| Compound | Space group | Case | Theory | Remark | Result |
|---|---|---|---|---|---|
| Zr2TiVS8 | P-3m1, #164 | at 1 GPa | HSE06+D3(BJ) | - | average volume per atom 18.8 Å³ per atom |
| BiN9 | R-3, #148 | - | MVS | - | effective mass of electrons 1.52 m0 |
| In5GaP5As | Pmm2, #25 | - | DD-r²SCANH | - | calculated minimum direct band gap 1.367 eV |
| Zr3In | P6_3/mmc, #194 | - | BLYP | doubtful: it includes the strain energy of another functional's geometry | formation energy per atom -0.14 eV/atom |